Computed values

r²SCAN predicts that B at the O position (B_O) in Aurivillius-phase strontium bismuth tantalate (#36) (at the 8b Wyckoff position with 1 Ta nearest neighbours, average distance 1.89 Å) has a distance from the B atom to its nearest neighbour, O (charge +5) of 1.35 Å, a displacement of the B atom from the lattice site (charge +5) of 1.83 Å, a distance from the B atom to its nearest neighbour, Ta (charge -3) of 2.13 Å and a displacement of the B atom from the lattice site (charge -3) of 0.61 Å.
r2SCAN+rVV10 predicts that a free-standing (010) film of 6 cation layers cut from polar orthorhombic (Pca21) Hf0.5Zr0.5O2 (polar axis c, Hf and Zr in alternate planes, with 1 NH3 taken up on each face per 27 Å² cell) (remark: not checked against measurements; the bare film is only metastable; sensitive to the arrangement of H) has a change in ionisation energy from the bare film (from the bulk band edge, mean of both faces) of -2.06 eV.
HSE06 ΔSCF on r2SCAN+rVV10 geometries predicts that a Cl atom (in ClH2Si; bonded to Si) of reacted SiH2Cl2 (split into ClH2Si (on Si) and Cl (on Si)) on (2×2) adatom and rest-atom reconstruction of bare Si(111) (at a coverage of 0.65/nm²) (remark: its lab check passed, but had no case like this; the real surface's full reconstruction is left out; other products may be lower) has a core-level Cl 2p3/2 binding energy (from the vacuum level of the adsorbate-free surface, calibrated to one measured line) of 204.39 eV.
r2SCAN+rVV10 predicts that a freestanding Ga2O3 membrane with (010) faces and 10 cation layers, taken from the β polymorph (C2/m) (Miller indices referred to a 12.2 × 3.0 × 5.8 Å cell, 3 NH3 adsorbed per 69 Å² surface cell on each side) (remark: not checked against measurements) has a change from the bulk in the spacing between cation layers 1 and 2 (counted from the surface, mean of both faces) of -9.0 %, a change from the bulk in the spacing between cation layers 2 and 3 (counted from the surface, mean of both faces) of 5.3 %, a change from the bulk in the spacing between cation layers 3 and 4 (counted from the surface, mean of both faces) of -1.8 %, a change from the bulk in the spacing between cation layers 4 and 5 (counted from the surface, mean of both faces) of 1.1 % and a change from the bulk in the spacing between cation layers 5 and 6 (counted from the surface, mean of both faces) of -1.0 %.
HSE06 band edges on the r2SCAN+rVV10 line-up predicts that a w-ZnO(0001) parallel-plate capacitor (IrAl(110) plates, shorted, V = 0) (8 cation layers thick, CsCl-type IrAl strained to match the film, abrupt interfaces, single domain) (remark: this method missed its lab check; the electrode is strained by up to 6.5%; an electrode reconstructed; a band edge is near the Fermi level in r2SCAN+rVV10, so carriers may spill into the film) has an electron barrier (interface that the polarization points away from) of -0.11 eV, an electron barrier (interface that the polarization points toward) of 0.29 eV, a hole barrier (interface that the polarization points away from) of 2.66 eV and a hole barrier (interface that the polarization points toward) of 2.26 eV.
r²SCAN gives O vacancy with 2 added F atoms near the amorphous La2O3/amorphous HfO2 interface (depth in a-HfO2 = 0.5 Å, relative to interface 1) (remark: one site in one model; a lower structure may be missing; includes a wider rearrangement of the stack; its depth differs with its charge; not checked against measurements) a binding energy (positive if bound) relative to 2 separate atoms of interstitial F 5.8 Å into the amorphous HfO2 (Fermi level at the VBM of amorphous La2O3) of 4.83 eV.
r²SCAN predicts that the Be-As pair (Be_Ga–As_N) in GaN (gallium nitride) (charge +1, Cs symmetry, local vibrational mode: the 2nd highest of 7) (remark: the structure may be metastable in r2SCAN; the structure changed as it relaxed; may lie within the host's longitudinal optical band) has a harmonic wavenumber of 750 cm-1.
RPBE-D3//r2SCAN+rVV10 predicts that EtSH adsorbed on hydroxylated α-Al2O3(1-102), with 4.1 terminal OH and 4.1 bridging OH per nm² (coverage 0.82 per nm², reacted: split into C2H5S (on Al) and H (on O), 1 S-H bond opened) (remark: not checked against measurements; other products may be lower) has a reactive adsorption energy from the gas (negative if exothermic) of -1.09 eV.